At the HSE06 hybrid DFT level, NbTaSnSe6 [P3m1, trigonal] (remark: doubtful: it includes the strain energy of another functional's geometry) shows a formation energy of -0.7 eV/atom.